First-principles data

compound & space group & case & functional & remark & result \\
\hline
Co5PtCu & I4mm & - & EAM (force field) & - & lowest zone-center optical phonon frequency (negative if imaginary) 68.74 cm⁻¹ \\
AsSCl & P-1 & - & rVV10 & - & lowest zone-center optical phonon frequency (negative if imaginary) 75.13 cm⁻¹ \\
tetragonal AgLa2Sm & I4/mmm & - & MACE-MPA-0 (machine-learned potential) & not the ground state & lowest zone-center optical phonon frequency (negative if imaginary) 37.76 cm⁻¹ \\
Zr$_{2}$MnSi$_{2}$ & C2/m & - & GGA-PBEsol & - & lowest zone-center optical phonon frequency (negative if imaginary) 120.0 cm⁻¹ \\
SnGeS$_{2}$Se$_{2}$ & - & nanosheet & PET-OMat-S (machine-learned potential) & - & lowest zone-center optical phonon frequency (negative if imaginary) 69.78 cm⁻¹ \\
BaSrCa$_{2}$As$_{2}$O & I4mm & - & SevenNet-l3i5 (machine-learned potential) & - & lowest zone-center optical phonon frequency (negative if imaginary) 62.34 cm⁻¹ \\
In4GaN5 & I4/m & - & GFN1-xTB (tight binding) & - & lowest zone-center optical phonon frequency (negative if imaginary) -130.9 cm⁻¹ \\
CS$_{2}$ & Cmce & at 2 GPa & LDA & - & lowest zone-center optical phonon frequency (negative if imaginary) 67.91 cm⁻¹ \\
RhLi$_{7}$ & Fm-3m & - & MACE-MPA-0 (machine-learned potential) & - & lowest zone-center optical phonon frequency (negative if imaginary) 75.58 cm⁻¹ \\
LaIrPtSi2 & P4/nmm & - & SevenNet-l3i5 (machine-learned potential) & - & lowest zone-center optical phonon frequency (negative if imaginary) 59.88 cm⁻¹ \\
IrF$_{3}$ & R-3c & - & GGA-PBEsol & - & lowest zone-center optical phonon frequency (negative if imaginary) 161.9 cm⁻¹ \\
Al$_{2}$TaN$_{3}$O & Immm & - & HSE & - & lowest zone-center optical phonon frequency (negative if imaginary) -514.0 cm⁻¹ \\
NaLiTa$_{2}$S$_{4}$ & P-3m1 & - & GGA-PBEsol & - & lowest zone-center optical phonon frequency (negative if imaginary) 45.39 cm⁻¹; mean clamped-ion dielectric constant 11.06; static refractive index n(0) averaged over directions 3.325 \\
Ce$_{2}$AgAuSi$_{2}$ & P3m1 & - & MACE-MPA-0 (machine-learned potential) & - & lowest zone-center optical phonon frequency (negative if imaginary) 24.61 cm⁻¹ \\
MgZrPt & P-62m & - & GGA-PBEsol & - & lowest zone-center optical phonon frequency (negative if imaginary) 82.61 cm⁻¹ \\
CaAgAs$_{2}$ & P4/nmm & - & PET-MAD-S 1.6 (machine-learned potential) & doubtful: it relaxed to a cell whose proportions differ from the given one's by over 8% & lowest zone-center optical phonon frequency (negative if imaginary) -220.6 cm⁻¹ \\
Sc$_{2}$PdSb$_{3}$ & P-4m2 & - & GGA-PBEsol & - & lowest zone-center optical phonon frequency (negative if imaginary) 55.10 cm⁻¹ \\
CdZn$_{3}$S$_{3}$Se & R3m & - & SevenNet-0 (machine-learned potential) & - & lowest zone-center optical phonon frequency (negative if imaginary) -69.34 cm⁻¹ \\
Ti$_{5}$In$_{4}$ & I4/mmm & - & PET-OMat-S (machine-learned potential) & - & lowest zone-center optical phonon frequency (negative if imaginary) -50.93 cm⁻¹ \\
Pd4Tl3 & R-3 & - & PET-OMAD-S (machine-learned potential) & - & lowest zone-center optical phonon frequency (negative if imaginary) 27.68 cm⁻¹ \\
Ga$_{2}$Al$_{5}$As$_{2}$Sb$_{5}$ & R3m & - & PET-OMat-S (machine-learned potential) & - & lowest zone-center optical phonon frequency (negative if imaginary) 29.03 cm⁻¹ \\
PtPdSi2 & R3m & - & PET-OMat-S (machine-learned potential) & - & lowest zone-center optical phonon frequency (negative if imaginary) 62.98 cm⁻¹ \\
K$_{5}$AuBi$_{2}$ & R-3m & - & MACE-MPA-0 (machine-learned potential) & - & lowest zone-center optical phonon frequency (negative if imaginary) 28.35 cm⁻¹ \\
Cd3Al2S5Se & R3 & - & SevenNet-l3i5 (machine-learned potential) & - & lowest zone-center optical phonon frequency (negative if imaginary) 47.38 cm⁻¹ \\